{"compound": "AgAl₂S₃I", "space_group": "Cm", "method": "LDA", "remark": "doubtful: it includes the strain energy of another functional's geometry", "formation energy [eV atom⁻¹]": -0.9}
{"compound": "Mg4SSeTe2", "space_group": "Cm", "method": "SevenNet-0 (machine-learned potential)", "formation energy [eV atom⁻¹]": -1.1}
{"compound": "InGa₂Sn", "space_group": "Fm-3m", "method": "HSE06", "formation energy [eV atom⁻¹]": 0.1}
{"compound": "InGa2AlAs4", "space_group": "Pmm2", "method": "PET-MAD-S 1.6 (machine-learned potential)", "formation energy [eV atom⁻¹]": -0.5}
{"compound": "CdHg2ZnTeS3", "space_group": "Cm", "method": "r²SCAN", "formation energy [eV atom⁻¹]": -0.4}
{"compound": "Na₂Cu₂ZrTe₄", "space_group": "C2/m", "method": "rev-vdW-DF2", "remark": "doubtful: it includes the strain energy of another functional's geometry", "formation energy [eV atom⁻¹]": -0.6}
{"compound": "IrCo4", "space_group": "R-3m", "method": "HSE06", "formation energy [eV atom⁻¹]": -0.1}
{"compound": "Cd₄HgSe₅", "space_group": "I-4m2", "method": "r²SCAN", "formation energy [eV atom⁻¹]": -0.7}
{"compound": "InAl₃Sb₂As₂", "space_group": "R3m", "method": "r²SCAN", "formation energy [eV atom⁻¹]": -0.4}
{"compound": "ZrTaNb₂N₄", "space_group": "P4mm", "method": "PBEsol", "formation energy [eV atom⁻¹]": -1.3}
{"compound": "Ru₄NiPd₃P₄", "space_group": "P-43m", "method": "PBEsol", "formation energy [eV atom⁻¹]": -0.5}
{"compound": "Nb5Cr", "space_group": "P4/mmm", "method": "HSE06", "formation energy [eV atom⁻¹]": 0.2}